Computed values

With DFT-PBEsol, we obtain for B6As3PSb2 (P1, No. 1) a formation energy of 0.07 eV/atom.

With DFT-r2SCAN, we obtain for CdMgO2 (R3m, No. 160) a formation energy of -1.96 eV/atom.

With MS-B86bl, we obtain for RuNbZrN3 (P6_322, No. 182) a formation energy of -0.52 eV/atom.

Calculations on Mg2Si (P-62m, No. 189) with TM yield a formation energy of -0.13 eV/atom. Experiment gives Mg2Si (cubic, Fm-3m) a formation enthalpy of -63.59 kJ/mol.

With DFT-PBEsol, we obtain for CdMg2O3 (P4_2/mmc, No. 131) a formation energy of -2.03 eV/atom.

Calculations on MoTiTe4 (Pmmn, No. 59) with r²SCAN+rVV10 yield a formation energy of -0.46 eV/atom.

With MACE-MPA-0 (machine-learned potential), we obtain for HInS2 (R3m, No. 160) a formation energy of -0.40 eV/atom.

With vdW-DF2, we obtain for Zr2WSi6 (C222) (remark: doubtful: it includes the strain energy of another functional's geometry) a formation energy of -0.05 eV/atom.

With DFT-r2SCAN, we obtain for ScCsS2 (R-3m, No. 166) a formation energy of -1.97 eV/atom.

With RPA@r²SCAN, we obtain for Sn2S3 (R-3m, No. 166) a formation energy of -0.49 eV/atom. Experiment gives Sn2S3 (Pnma) a formation enthalpy of -263.59 kJ/mol (298 K).

With r²SCAN+D3(BJ)-ATM, we obtain for SnBaO3 (Pnma, No. 62) (remark: doubtful: it includes the strain energy of another functional's geometry) a formation energy of -2.33 eV/atom.

Calculations on Sn3Rh2Ge (Fmm2, No. 42) with DFT-r2SCAN yield a formation energy of -0.30 eV/atom.

Calculations on Pt2Ru (I4/mmm, No. 139) with DFT-PBEsol yield a formation energy of 0.15 eV/atom.

With WC, we obtain for Cu2MgSiTe3Se (Cm, No. 8) (remark: doubtful: it includes the strain energy of another functional's geometry) a formation energy of -0.28 eV/atom.

With DFT-r2SCAN, we obtain for HgLi2SiSe3Te (Cm, No. 8) a formation energy of -0.76 eV/atom.

Calculations on AlIrO4 (I4_1md, No. 109) with rMS-RPBEl yield a formation energy of -1.47 eV/atom.